- ZrAuAl (#194): r²SCAN bulk modulus 135 GPa
- MgAl$_2$Ge$_2$ (#164): GGA-PBE bulk modulus 58 GPa